DFT results

When cubic BN (F-43m) with Sn at 1.56% of the B positions and a dopant density of 1.3 × 10²¹ /cm³ (neutral dopants arranged periodically, fixed undoped r2SCAN cell, without spin-orbit interaction) is calculated with TASK on r²SCAN geometries (remark: the same calculation in HSE06 missed its lab check), the theoretical change in the band gap on doping (between the host-like band edges) is -0.112 eV. We ran a collision-limit estimate on ωB97M-V//PBE0-D3(BJ) on the gas-phase reaction MoCl5(NH3) → MoCl5 + NH3 (remark: not checked against measurements) and found that its log10 of an upper bound on the high-pressure rate constant in s⁻¹ (200 °C) is 6.0, its log10 of an upper bound on the high-pressure rate constant in s⁻¹ (300 °C) is 8.0 and its log10 of an upper bound on the high-pressure rate constant in s⁻¹ (400 °C) is 9.4. When interstitial C at the Si core of the basal 90° Shockley partial in SiC (space group P63mc) (4H polytype, Burgers vector 1/3⟨1-100⟩, line along ⟨11-20⟩, glide plane (0001), core structure: glide set, with the single-period reconstruction, one defect per 12.3 Å of line) is calculated with HSE06 on r²SCAN geometries (remark: not checked against measurements), the most stable charge state (at the core, Fermi level at mid-gap) is 0.00 e, the most stable charge state (in the bulk, Fermi level at mid-gap) is 0.00 e, the transition level above the bulk valence band (+1/0, at the core) is 1.48 eV, the transition level above the bulk valence band (0/-1, at the core) is 1.90 eV, the transition level above the bulk valence band (-1/-2, at the core) is 2.44 eV and the transition level above the bulk valence band (+2/+1, in the bulk) is 0.99 eV. When CH3CH2I(ads) → C2H5(ads) + I(ads) on Ru(0001) at an I precoverage of 4.9 nm⁻² (A = 1.02 nm²) is calculated with harmonic transition-state theory on rev-vdW-DF2 (remark: this method missed its lab check on clean surfaces' barriers; further bonds break past the saddle), the log10 of the forward rate constant in s⁻¹ (200 °C) is 10.9, the log10 of the forward rate constant in s⁻¹ (300 °C) is 11.2, the log10 of the forward rate constant in s⁻¹ (400 °C) is 11.4 and the log10 of the backward rate constant in s⁻¹ (300 °C, per site at unit coverages) is 6.3. We ran r²SCAN+rVV10 on the etch step H(g) → H (on the site's neighbour Si), with none of the surface's bonds parted (the first reaction of H• near the Ge-Si back bond of (*Ge)(*Si)GeH2; once the site has reacted with 1 H2) on Si0.5Ge0.5(100)-(2×1):H (one H per dimer atom) (near the site: one Si that starts bonded to Si at 2.35, Si at 2.37, Si at 2.38 and Ge at 2.39 Å, 1.22 nm² cell) (remark: one random arrangement of the alloy) and found that its change in the cell's outward dipole (with the products adsorbed, from the surface before the step) is -0.04 e Å. When the sublimation Zr2(hmds)2(NMe2)4Cl2(s) → Zr2(hmds)2(NMe2)4Cl2(g) (molecular crystal, space group C2/c, 2 formula units per primitive cell) is calculated with r²SCAN-D4//rev-vdW-DF2 (remark: the same calculation in rev-vdW-DF2 missed its lab check on differences between like compounds), the static sublimation energy (no vibrations) is 146.7 kJ/mol, the sublimation enthalpy at 298 K (estimated as the static energy minus 2RT) is 141.8 kJ/mol and the D4 dispersion part of the static sublimation energy is 111.3 kJ/mol. We ran DFT (r2SCAN) on the (111) surface of BP (space group F-43m) (18.3 Å slab, cut between atomic planes 1.96 Å apart, with B outermost on one side and P on the other, reconstructed in a cell of 3.21 × 5.55 Å, on the side cut with B outermost, for the B atom 0.99 Å below the outermost atom) (remark: may depend on the slab's thickness) and found that its Bader charge is 0.64 e and its shortest B-B distance is 1.826 Å. We ran rev-vdW-DF2//r²SCAN+rVV10 on the etch step HF(g) → F (on 3 Ni) + H (on 3 Ni) (HF breaking its H-F bond) on clean (111) surface of nickel (cell area 0.83 nm²) (remark: not checked against measurements) and found that its adsorption energy before reaction (negative if bound) is -0.12 eV and its reaction energy (from the separated reactants to the product) is -0.64 eV. When a shorted capacitor of tetragonal (P42/nmc) HfO2 (100) between O-ended RuO2(100) electrodes (8 cation planes thick, clamped to the polar phase's lattice, pseudocubic indices, fourfold axis in the plane along the polar phase's long axis, rutile RuO2 strained to fit the film, abrupt single-domain model) is calculated with PBEsol with a finer k-mesh on r²SCAN+rVV10 geometries (remark: the same calculation in HSE06 missed its lab check; the film's middle turned polar; an electrode reconstructed), the electron barrier (mean of both interfaces) is 2.63 eV and the hole barrier (mean of both interfaces) is 1.71 eV. We ran DFT (r2SCAN) on an O atom (neighbours Ga at 1.78 Å (which has 4 O), Ga at 1.86 Å (5 O); 2.41 Å from the defect) at an O vacancy (charge +2; the missing O was bonded to 3 Ga; nearest metals Ga at 1.9 Å, Ga at 2.2 Å, Ga at 2.8 Å, Ga at 3.0 Å and Ga at 3.3 Å) in amorphous In-Ga oxide (In:Ga = 1:5) (remark: not checked against measurements; a learned potential made the glass; includes a lasting rearrangement of the glass; without the cell's charged background, about 0.2 eV higher per unit of positive charge; with the core hole its sign may differ) and found that its initial-state O 1s binding-energy shift (relative to its element's mean in the defect-free film) is -1.02 eV and its initial-state O 1s binding-energy shift (relative to the same atom without the defect) is -1.52 eV. We ran DFT (r2SCAN) on As_i in gallium monoarsenide (GaAs) (μ_tot(q = +1) = 0 μB, μ_tot(q = 0) = 1 μB, q = +1 in a metastable atomic configuration) (remark: such values missed their lab check) and found that its emission width at 0 K (electron capture at charge +1) is 0.12 eV. We ran DD-r²SCAN on Ag on Zn's site next to a vacancy of Zn in zinc-blende ZnS (space group F-43m) (in its lowest form at each charge) (remark: the pair may not be bound; not checked against measurements) and found that its transition level above valence band (-2/-3) is 2.14 eV, its pressure coefficient of the transition level's height above the valence band (-2/-3) is 9 meV/GPa and its pressure coefficient of the transition level's depth below the conduction band (-2/-3) is 52 meV/GPa. We ran DFT (r2SCAN) on F diffusion along the coherent interface of Ir(111) with Ru(0001) (matched at 1:1 surface cells, rotated by 0°, Ru strained by 0.5% and 0.5%) (remark: this method missed its lab check; an idealized interface) and found that its segregation energy from its most stable site in bulk Ir (negative if bound) is -0.42 eV. When the reactant complex of the gas-phase protolysis TaH3Cp2 + HCl → TaH2Cp2Cl + H2 (in the singlet electronic state) is calculated with ωB97X-D3(BJ), the H-H distance (bond that the reaction forms) is 1.52 Å and the H-H Mayer bond order (bond that the reaction forms) is 0.09. We ran r²SCAN ΔSCF on r²SCAN+rVV10 geometries on a surface N atom (bonded to 2 Ta, and to C of the adsorbate; 0.8 Å above the adsorbate-free surface's top heavy atom) beside reacted CF2 (split into C (on N and Ta) and 2 × F (on Ta)) on bare cubic TaN(100), distorted (coverage 0.65 per nm²) (remark: its lab check passed, but had no case like this; the thin slab distorts; the surface is metastable, as it has a lower form; the slab is probably too thin, so it may be 0.4 eV off; other products may be lower) and found that its core-level N 1s binding energy (from the Fermi level, calibrated to one measured line) is 397.33 eV, its core-level N 1s binding-energy shift (relative to the substrate's own line) is -1.10 eV, its initial-state part of the N 1s shift (relative to the substrate's own line) is -1.33 eV and its final-state (screening) part of the N 1s shift (relative to the substrate's own line) is 0.23 eV. We ran DD-RSH-CAM on Zn_Mg in ordered Mg0.75Cd0.25Te (space group P-43m) (chemically ordered alloy) (remark: spin-orbit coupling matters here, and is left out; a charge may not be stable) and found that its transition level above valence band (+2/0) is 0.12 eV and its transition level below conduction band (+2/0) is 3.23 eV. When Si_Bi in Bi1 Sb1 Te3 (space group P2/m) (chemically ordered alloy) is calculated with DD-RSH-CAM, the distance from the Si atom to its nearest neighbour, Te (charge -1) is 2.76 Å and the displacement of the Si atom from the lattice site (charge -1) is 0.02 Å. We ran ωB97X-D3(BJ) on gaseous TiH(vinyl)3⁻ (doublet, rearranged, anion of: hydridotrivinyltitanium) and found that its zero-point energy is 3.432 eV. We ran PBEsol ΔSCF on r²SCAN+rVV10 geometries on a C atom (in C12H14Hf; bonded to 3 H and C; one of 2 alike) of the adsorbed product of the step O-Hf(MeCp)2(OMe)* + H → O-Hf(MeCp)2* + MeOH (earlier: Hf(MeCp)2Me(OMe) binds at O-H and loses Me as CH4) on α-cristobalite SiO2(101) with 4.9 single silanols per nm² (coverage 0.61 per nm²) (remark: not checked against measurements; the product may have lower forms) and found that its core-level C 1s binding-energy shift (relative to C bonded to 3 H and C in gaseous Hf(MeCp)2Me(OMe)) is -0.34 eV. We ran r²SCAN with HSE06 band edges on Ru_Zn in zinc monoxide (ZnO) (Δμi = 0 for all elements, relative to the elemental phases) (remark: not checked against measurements) and found that its formation energy with Fermi level in mid gap is 2.93 eV and its most stable charge with Fermi level in mid gap is 2 e. When the reaction Sn-O + HCl → Sn-Cl + H-O of one molecule with one Sn-O bond in amorphous SnO2 (at one 2.05 Å bond picked for a low transition state, with the attacked Sn bonded to 5 O, and the leaving O to 3 Sn at angles of 106° and 126° to the bond, before the molecule comes) is calculated with r²SCAN+rVV10 (remark: a learned potential made the glass), the Bader charge of the attacked Sn is 2.50 e and the Bader charge of the leaving O is -1.26 e. When a Si atom (bonded to 3 O at 1.63 to 1.66 Å and 1 Si at 2.51 Å; 1.4 Å from the defect's centre; 4.8 Å into the amorphous SiO2 from the electrode's outer plane) at an O vacancy (3.8 Å into the amorphous SiO2 from the electrode's outer plane) in a stack of amorphous SiO2 sandwiched between Ru(0001) electrodes with 1.1 additional O atoms/nm² is calculated with r²SCAN ΔSCF (remark: atoms' shifts narrowly missed their lab check; one small model of the interface; the shift's zero is unsure by a few tenths of an eV; the frozen core made Si's shifts 12% too large in test molecules), the core-level Si 2p binding-energy shift (relative to the mean line 3 to 5.5 Å from the metal in the amorphous SiO2 without the defect) is -1.11 eV. When zirconium trialuminide (ZrAl3) (space group I4/mmm) (D0_23, relaxed (010)[100] shear) is calculated with DFT-PBEsol, the true shear stress (at 1.4% shear strain) is 1.52 GPa, the true shear stress (at 3.5% shear strain) is 3.77 GPa, the true shear stress (at 7% shear strain) is 7.35 GPa, the true shear stress (at 10.5% shear strain) is 10.5 GPa, the true shear stress (at 14% shear strain) is 13.1 GPa and the true shear stress (at 17.5% shear strain) is 15.1 GPa. We ran HSE06 on r²SCAN geometries on an In atom (neighbours O at 2.14, 2.14, 2.16, 2.18 and 2.34 Å; H at 2.04 Å; nearest metal In at 3.14 Å; 2.04 Å from the defect) at an O vacancy holding one H (charge +1; as H on metal; the missing O was bonded to 4 In; nearest metals In at 2.2 Å, In at 2.3 Å, In at 2.3 Å, In at 2.6 Å and In at 3.9 Å) in amorphous In2O3 (a-In2O3) (remark: such values missed their lab check, which had only other elements; a learned potential made the glass) and found that its quadrupole coupling C_Q of ¹¹⁵In is 116 MHz and its field-gradient asymmetry η is 0.72.